{"compound": "CaMg14Zr", "space_group": "P-6m2", "method": "DFT (r2SCAN)", "calculated band gap [eV]": 0.00}
{"compound": "BeHg2", "space_group": "Amm2", "method": "TPSS", "density of states within about 0.2 eV of the Fermi level [states/eV per atom]": 0.293}